At the r2SCAN+rVV10 level, a freestanding (001)-oriented Hf0.5Zr0.5O2 thin film 12 cation layers thick, cut from the ferroelectric orthorhombic Pca2_1 phase (c-axis polarization, plane-by-plane Hf/Zr alternation, 1×2 surface supercell, 1 extra O²⁻ on the positive surface and as many missing from the negative surface per 53 Å²) (remark: not checked against measurements) shows an average bond length in cation layer 1 from the positive polar surface of 2.039 Å, an average bond length in cation layer 2 from the positive polar surface of 2.134 Å, an average bond length in cation layer 3 from the positive polar surface of 2.148 Å, an average bond length in cation layer 4 from the positive polar surface of 2.140 Å, an average bond length in cation layer 5 from the positive polar surface of 2.140 Å and an average bond length in cation layer 6 from the positive polar surface of 2.140 Å.
At the r2SCAN+rVV10 level, a free-standing (100) film of 6 cation layers cut from polar orthorhombic (Pca21) ZrO2 (polar axis c, at +3% biaxial strain, bare) (remark: not checked against measurements; it may have no barrier to the lower form; only metastable) shows an average nearest-neighbour bond length in cation plane 1 starting from the higher-vacuum-level face of 2.056 Å, an average nearest-neighbour bond length in cation plane 2 starting from the higher-vacuum-level face of 2.121 Å, an average nearest-neighbour bond length in cation plane 3 starting from the higher-vacuum-level face of 2.157 Å, an average nearest-neighbour bond length in cation plane 4 starting from the higher-vacuum-level face of 2.168 Å, an average nearest-neighbour bond length in cation plane 5 starting from the higher-vacuum-level face of 2.155 Å and an average nearest-neighbour bond length in cation plane 6 starting from the higher-vacuum-level face of 2.066 Å.
According to r2SCAN+rVV10, a vacuum-separated HfO2 (100) slab containing 6 cation planes and constructed from the antipolar orthorhombic structure (space group Pbca) (indices referred to a 10.0 × 5.2 × 5.0 Å cell, in-plane lattice parameters optimized, as-cut areas used, clean surfaces) (remark: not checked against measurements) has a mean nearest-neighbor cation–anion distance in cation layer 1 from the surface (two-face average) of 2.075 Å, a mean nearest-neighbor cation–anion distance in cation layer 2 from the surface (two-face average) of 2.130 Å and a mean nearest-neighbor cation–anion distance in cation layer 3 from the surface (two-face average) of 2.136 Å.